Simulation summary

| Formula | System | Functional | Remark | Potential step ΔV (upper minus lower vacuum) [mV] |
|---|---|---|---|---|
| SnSSe (Se-Sn-S from the bottom) on PtSe2 bilayer midway between AbC AbC and AbC BcA stacking | stacking sequence read from the bottom up, capital letters denote anions, lattice-matched by strain | optB86b-vdW | not checked against measurements | -264.5 |
| bilayer of PtSSe (S-Pt-Se from the bottom) midway between AbC AcB and AbC BaC stacking | anion positions in capital letters, lowest atomic plane first | optB86b-vdW | not checked against measurements | 1194.5 |